First-principles data

| Crystal | Symmetry | Functional | Mass per unit volume [g/cc] | Average nearest-neighbor distance [angstrom] | Lattice parameter along the a axis [angstrom] | b lattice parameter [angstrom] | Cell parameter along the c axis [angstrom] | Interaxial angle β in the conventional cell [deg] | lab value |
|---|---|---|---|---|---|---|---|---|---|
| ZrSiO₄ | P2, #3 | PBEsol | 3.007 | 1.715 | 5.605 | 5.799 | 9.470 | 99.44 | ZrSiO4 (zircon, I41/amd): density 4.56 g/cm³ |